Calculated properties

[DFT-HSE06] orthorhombic TlHgBr₃ (space group Cmcm): calculated smallest valence-to-conduction band separation at the same k-point = 2.63 eV
[DFT-HSE06] orthorhombic CsCuWSe₄ (space group Pma2): calculated smallest valence-to-conduction band separation at the same k-point = 2.04 eV
[DFT-HSE06] tetragonal Cs₂BaCaSb₂ (space group P4/nmm): calculated smallest valence-to-conduction band separation at the same k-point = 1.71 eV
[r2SCANh] tetragonal Li₅TaO₅ (space group I4̄): calculated smallest valence-to-conduction band separation at the same k-point = 5.57 eV, crystal density = 5.02 g cm⁻³, formation energy with respect to competing phases = 53 meV/atom
[DFT-HSE06] orthorhombic calcium metaborate (space group Aea2): calculated smallest valence-to-conduction band separation at the same k-point = 7.30 eV
[r2SCAN+rVV10] orthorhombic BaMgI₄ (space group Pnma): calculated smallest valence-to-conduction band separation at the same k-point = 4.06 eV
[DFT-HSE06] orthorhombic SrCdGeSe₄ (space group Ama2): calculated smallest valence-to-conduction band separation at the same k-point = 2.41 eV; vs measured: band gap = 1.9 eV (orthorhombic)
[DFT-HSE06] cubic KSr₄B₃N₆ (space group Im3̄m): calculated smallest valence-to-conduction band separation at the same k-point = 3.64 eV